First-principles data

crystal	space group	system	method	remark	result
LaYbSe2S	Cmc21	+1.5% uniaxial strain along [010]	PBEsol	-	electron effective mass m* 0.55 m0
Zn5RuZr	P4/mmm	-	PET-OMat-S (machine-learned potential)	-	C44 54.97 GPa; Poisson's ratio (Voigt–Reuss–Hill average) 0.334; isotropic aggregate VP 4.491 km s⁻¹; isotropic aggregate VS 2.240 km s⁻¹; elastic Debye temperature θD 289.9 K
Ga2PdAu2La	P-3m1	-	PET-OMat-S (machine-learned potential)	without LO-TO splitting	highest optical phonon frequency at Γ 171 cm-1
Al2In2SbAs3	Cmmm	-	rMS-RPBEl	doubtful	extinction coefficient k at 589 nm 3.570